Q: What does r²SCAN+rVV10 on r²SCAN geometries give for one impact of a neutral 25 eV Ar atom on fluorinated monoclinic HfO2(-111) at a coverage of 18.3 F nm⁻² (incident at 55° from the normal, on a line that passes 1.85 Å from F 1.2 Å above the top and 0.91 Å from F 0.9 Å above the top, slab at 0 K) (remark: not checked against measurements; one trajectory, not a mean)?
A: The lasting energy change (of the relaxed slab and whatever left it, at rest, over the untouched slab and the free projectile) is 0.65 eV.

Task: estimate the r²SCAN+rVV10 result for the reaction O-H* + Co(acac)3 → O-Co(acac)2* + Hacac (first ligand exchange) on hydroxylated α-cristobalite SiO2(101) with 4.9 single silanols per nm² (periodic surface cell, 1.63 nm²).
Answer: zero-point correction to the adsorption energy before reaction -0.01 eV and zero-point correction to the reaction energy (from the separated reactants to the separated products) -0.03 eV